Simulation summary

Formula, Symmetry, Method, Result
hexagonal Pt2HfGa, P6_3/mmc, DFT-r2SCAN, mean Bader charge (Pt) -1.30 e; mean Bader charge (Hf) 1.97 e; mean Bader charge (Ga) 0.63 e
tetragonal Zr2Pd2Ag2InAl, P-4m2, DFT-r2SCAN, volume 18 Å³ per atom